DFT results

With HSE06, we obtain for the (010) Nb$_{5}$TiC$_{6}$ surface (space group C2/m, No. 12) (14.1 Å film) a density of states within about 0.2 eV of the Fermi level of 0.263 states/eV per atom.